Simulation summary

Q: What does r2SCAN give for GaAl$_2$P$_3$ (#9)?
A: The hole effective mass m$_h$* harmonically averaged over directions is 0.320 m₀.

Q: What does PBEsol give for KTl$_2$TaSe$_4$ (#121) (in the RbTl$_2$TaSe$_4$ lattice)?
A: The hole effective mass m$_h$* harmonically averaged over directions is 0.533 m₀, the VRH shear modulus G is 4.54 GPa, the Young's modulus E in the Hill approximation is 12.53 GPa, the stiffness matrix element C11 is 51.20 GPa and the stiffness matrix element C12 is 7.62 GPa.

Task: estimate the optB88-vdW result for C$_{14}$H$_{12}$F$_{12}$I$_2$N$_2$ (#2) (remark: doubtful).
Answer: hole effective mass m$_h$* harmonically averaged over directions 5.954 m₀

Q: What does PBEsol give for Sr$_2$BiAsO$_2$Te$_3$ (#8)?
A: The hole effective mass m$_h$* harmonically averaged over directions is 0.238 m₀.

Q: What does rev-vdW-DF2 give for GeIBr$_2$ (#12) (at 2 GPa) (remark: doubtful)?
A: The hole effective mass m$_h$* harmonically averaged over directions is 1.371 m₀.

Task: estimate the optB88-vdW result for C$_8$H$_6$Se$_2$ (#14).
Answer: hole effective mass m$_h$* harmonically averaged over directions 2.999 m₀

Task: estimate the LDA result for CaCdPH (#186) (+2% (0001) biaxial strain).
Answer: hole effective mass m$_h$* harmonically averaged over directions 0.715 m₀

Q: What does WC give for Pb$_6$S$_2$SeTe$_3$ (#12) (remark: doubtful)?
A: The hole effective mass m$_h$* harmonically averaged over directions is 0.099 m₀.

Task: estimate the HSE06+D3 result for C$_{22}$H$_{24}$S$_2$ (#2) (at 0.5 GPa) (remark: doubtful).
Answer: hole effective mass m$_h$* harmonically averaged over directions 3.134 m₀

Q: What does rVV10 give for NaLa$_2$O$_3$H (#71)?
A: The hole effective mass m$_h$* harmonically averaged over directions is 2.551 m₀.

Q: What does PBEsol give for La3Ag3Sb4 (I-43d)?
A: The hole effective mass m$_h$* harmonically averaged over directions is 0.502 m₀.

Task: estimate the r2SCAN result for Rb$_2$SnSb$_2$ (#72).
Answer: hole effective mass m$_h$* harmonically averaged over directions 0.996 m₀, VRH shear modulus G 6.04 GPa, Young's modulus E in the Hill approximation 16.01 GPa, Poisson's ratio (Hill) 0.325 and v$_L$ (polycrystal) 2.405 km/s

Task: estimate the r2SCAN result for K$_2$CdSnI$_6$ (#146) (+1% (0001) biaxial strain).
Answer: hole effective mass m$_h$* harmonically averaged over directions 0.769 m₀, elastic strain energy 0.635 meV/atom and average of the two in-plane principal stresses (tension taken as positive) 0.259 GPa

Task: estimate the AM05 result for PbHg$_4$S$_5$ (#119).
Answer: hole effective mass m$_h$* harmonically averaged over directions 0.200 m₀

Q: What does GLLB-SC give for Rb4Te3Se (Pm) (+3% biaxial strain in the (001) plane)?
A: The hole effective mass m$_h$* harmonically averaged over directions is 0.892 m₀.

Task: estimate the HISS result for C$_7$H$_8$N$_4$Te (#4) (-3% (010) biaxial strain) (remark: doubtful).
Answer: hole effective mass m$_h$* harmonically averaged over directions 6.674 m₀

Task: estimate the PBEsol result for Nb9AsO25 (P4/n).
Answer: hole effective mass m$_h$* harmonically averaged over directions 3.867 m₀

Q: What does PBEsol give for alpha-NiMoO4 (C2/m) (+2.4% biaxial strain in the (100) plane) (remark: doubtful)?
A: The hole effective mass m$_h$* harmonically averaged over directions is 3.548 m₀.

Q: What does GLLB-SC give for 2H-SnS2 (P-3m1) (+2.4% shear strain between [1-100] and [11-20]) (remark: doubtful)?
A: The hole effective mass m$_h$* harmonically averaged over directions is 0.628 m₀.

Q: What does MS2 give for SnWO$_5$ (#5)?
A: The hole effective mass m$_h$* harmonically averaged over directions is 3.091 m₀.

Task: estimate the rev-vdW-DF2 result for silver(I) tricyanomethanide (AgC$_4$N$_3$) (#46) (+1.6% (010) biaxial strain).
Answer: hole effective mass m$_h$* harmonically averaged over directions 6.518 m₀, elastic strain energy 1.874 meV/atom and average of the two in-plane principal stresses (tension taken as positive) 1.344 GPa

Q: What does MGGAC give for O1-nickel(IV) oxide (#164) (uniaxial [1-100] strain of -0.8%) (remark: doubtful)?
A: The hole effective mass m$_h$* harmonically averaged over directions is 2.276 m₀.

Task: estimate the PBEsol result for Cs$_2$GeCl$_5$Br (#107) (remark: doubtful).
Answer: hole effective mass m$_h$* harmonically averaged over directions 1.349 m₀

Task: estimate the SCAN+rVV10 result for SrCaCr$_2$O$_8$ (#119) (remark: doubtful).
Answer: hole effective mass m$_h$* harmonically averaged over directions 4.709 m₀

Q: What does rev-vdW-DF2 give for Sn3Br4I2 (P-3m1) (+2% biaxial strain in the (0001) plane) (remark: doubtful)?
A: The hole effective mass m$_h$* harmonically averaged over directions is 1.128 m₀.

Q: What does r2SCAN give for indium(II) sulfide (InS) (#58)?
A: The hole effective mass m$_h$* harmonically averaged over directions is 0.555 m₀.

Task: estimate the PBEsol result for SrSiO3 (Pm-3m) (-1.5% biaxial strain in the (001) plane) (remark: doubtful).
Answer: hole effective mass m$_h$* harmonically averaged over directions 0.876 m₀

Task: estimate the TM result for C6H8Ga2O4 (P-1) (remark: doubtful).
Answer: hole effective mass m$_h$* harmonically averaged over directions 1.338 m₀

Q: What does revTPSS give for BeAs$_2$ (#15) (at 16 GPa) (remark: doubtful: the gap is so narrow that the bands may be inverted)?
A: The hole effective mass m$_h$* harmonically averaged over directions is 0.159 m₀.

Task: estimate the SCAN result for a 2D sheet of Hg$_6$TeS$_3$Se$_2$ (isotropic in-plane strain of +0.8%).
Answer: hole effective mass m$_h$* harmonically averaged over directions 0.243 m₀

Q: What does TASK give for CsMg$_3$ZnSbAs$_2$ (#25)?
A: The hole effective mass m$_h$* harmonically averaged over directions is 0.465 m₀.

Task: estimate the r²SCAN+D3(BJ) result for C$_6$N$_6$O$_3$ (#4) (remark: doubtful).
Answer: hole effective mass m$_h$* harmonically averaged over directions 5.141 m₀